DFT results

HSE06 predicts that Nb on Ga's site in β-Ga2O3 (C2/m) (charge +1, spin 1/2, on the Ga site with 6 O at a mean 2.00 Å, about Cs symmetry, nucleus: Ga with 4 O at 1.82 to 1.85 Å, 3.35 Å from the atom with the most spin, mean of 2 alike) (remark: the isotropic part lacks core polarization) has a smallest-magnitude principal value of the ⁶⁹Ga hyperfine tensor of 63.4 MHz, a ⁶⁹Ga principal hyperfine coupling constant (second largest in magnitude) of 63.9 MHz and a largest-magnitude principal value of the ⁶⁹Ga hyperfine tensor of 70.8 MHz.
HSE06 gives the iron–fluorine complex (Fe<sub>Ga</sub>–F<sub>N</sub>) in wurtzite GaN (charge +1, spin 2, about Cs symmetry, nucleus: Ga with 4 N at 1.94 to 1.96 Å, 2.88 Å from the atom with the most spin, mean of 2 alike) (remark: the isotropic part lacks core polarization) a smallest-magnitude principal value of the ⁶⁹Ga hyperfine tensor of 8.04 MHz, a ⁶⁹Ga principal hyperfine coupling constant (second largest in magnitude) of 8.54 MHz and a largest-magnitude principal value of the ⁶⁹Ga hyperfine tensor of 10.8 MHz.